First-principles data

crystal  symmetry  system  functional  remark  result  experimental value
GaAl6  C2/m  (100) surface, 4.7 Å film  GGA-PBEsol  -  WF 4.18 eV  -
gallium phosphide  -  slab cut parallel to the (110) plane, roughly 10 Å in thickness, outermost P sites occupied by As  GGA-PBEsol  -  electron affinity 4.29 eV  -
Cd2Ta2O7  Fd-3m  Li substituting for Cd, 1 in 8  GGA-PBE  doubtful: it includes the strain energy of another functional's geometry  substitution energy E_sub 0.53 eV  -
HgCd3MgTe5  Imm2  -  GGA-PBE  -  mean atomic volume 36.0 Å^3/atom  -
MoZrTe8  P422  (100) slab, 19.7 Å slab  GGA-PBE  -  near-Fermi-level density of states (DOS, window half-width ≈ 0.2 eV) 0.625 states/eV per atom  -
Mo2W2Se5Te3  Cm  neutral W interstitial (W(i)), 24-atom cell, chemical potentials of the pure elements  LDA  doubtful: it includes the strain energy of another functional's geometry  ΔE_f 4.14 eV  -
NiPdGeSi  Pmn21  (010) slab, 5.7 Å slab  GGA-PBE  -  surface energy 1.22 J/m^2  -
GaIn3Se3S  P3m1  substitutional Sb on the S site (SbS), -3% biaxial strain in the (0001) plane (indexed on the ordered cell), 1 in 4  LDA  doubtful: it includes the strain energy of another functional's geometry  substitution energy E_sub 2.33 eV  -
NbTaVC3  P3m1  neutral vanadium antisite on the Nb site, periodic cell with 24 atoms  LDA  -  near-Fermi-level density of states (DOS, window half-width ≈ 0.4 eV) 0.412 states/eV per atom  -
wurtzite gallium arsenide  P63mc  (11-20) slab, 8.0 Å slab  vdW-DF-C09  -  calculated band gap E_g 1.46 eV  bulk GaAs (zincblende, F-43m): band gap 1.4 eV
Cd3MgSe2Te2  Pm  -  GGA-PBEsol  -  a-axis lattice constant 7.236 Å; lattice parameter b 4.425 Å; lattice parameter c 7.645 Å; crystallographic density D_x 5.256 g/cm3; mean nearest-neighbour distance 2.654 Å; average distance d_avg from Te to the 4 nearest atoms 2.766 Å  -
SnCu2Ag  P-6m2  (11-20) slab, 6.1 Å slab  r²SCAN  doubtful: the cells may differ in a second way, such as a distortion that only some of them made, so their differences needn't come from the stated change  surface energy 0.90 J/m^2  -
ε-InSe  P-6m2  sheet, 1 layer  PBE+D3  -  cleaving energy 0.29 J/m^2  -
GeSiO4  C2221  -  HSE06@PBE  -  calculated band gap E_g 6.12 eV  -
Ga2AlAs3  Cm  -  HSE06@PBE  -  calculated largest eigenvalue gap in the neighborhood of the Fermi level 1.724 eV; calculated HOMO-LUMO energy gap ΔE_HL 1.724 eV  -
Au4Ti  I4/m  (110) slab, 13.7 Å slab  WC  doubtful: it includes the strain energy of another functional's geometry  surface energy 1.47 J/m^2  -
YLaSi  I4/mmm  (100) slab, 6.7 Å slab  PET-MAD-S 1.6 (machine-learned potential)  -  surface energy 1.06 J/m^2  -
cobalt gallate  I41/amd  -  GGA-PBE  -  a-axis lattice constant 5.975 Å; lattice parameter c 8.444 Å  -
HZO  Pban  -  vdW-DF-cx  -  electron band mass 0.85 m_0  -
face-centered cubic cobalt  -  (001) slab, 8.8 Å slab  GGA-PBE  -  mean nearest-neighbour distance 2.449 Å; film thickness t from the outermost nuclear positions 6.936 Å; smallest interatomic separation 2.440 Å  -
InScN2  P4/mmm  -  GGA-PBE  -  calculated minimum vertical band gap 0.980 eV  -
Cr2SbTe  P-6m2  -  r²SCAN  -  near-Fermi-level density of states (DOS, window half-width ≈ 0.2 eV) 0.328 states/eV per atom; average Fermi velocity 4.806 10⁵ m/s; spin polarization near the Fermi level 44.21 %; maximum spin magnetic moment on a single atom 3.537 μB  -
MoWN  Imma  (110) slab, 6.0 Å slab  GGA-PBE  -  surface energy 2.63 J/m^2  -
Al2SbBi  Pm  neutral Sb vacancy (VSb) (site 1 of 3), periodic cell with 24 atoms  r²SCAN  -  calculated HOMO-LUMO energy gap ΔE_HL 0.000 eV  -
AlInN2  P3m1  (11-20) slab, 10.0 Å slab  PBE0@PBE  -  electron affinity 3.80 eV  -
wurtzite gallium antimonide  -  (10-10) slab, 15.2 Å slab  revPBE  -  IP 4.21 eV  GaSb (F-43m): ionisation energy 4.91 eV
KNdO2  R-3m  (11-20) surface, 5.4 Å film  GGA-PBE  -  surface energy 0.87 J/m^2  -
InAg  -  slab cut parallel to the (100) plane, t_film ≈ 12 Å, surface ∥ parent {101}_tet, Al replacing the outermost In  GGA-PBE  doubtful  near-Fermi-level density of states (DOS, window half-width ≈ 0.2 eV) 0.377 states/eV per atom  -
Mo6C5  C2/m  (110) slab, 8.8 Å slab  GGA-PBEsol  -  surface energy 2.13 J/m^2  -
BiNbLi2O6  R-3  (11-20) slab, 5.2 Å slab  HSE03  -  calculated minimum vertical band gap 2.442 eV  -
Sb3V3N8  R3  substitutional C on the N site (C(N)) (next to 3 V), 1 of 16 replaced  PET-OMat-S (machine-learned potential)  -  substitution energy E_sub 2.69 eV  -
Al4InP3As2  R3m  (11-20) slab, 8.0 Å slab  PET-OMat-S (machine-learned potential)  -  surface energy 0.70 J/m^2  -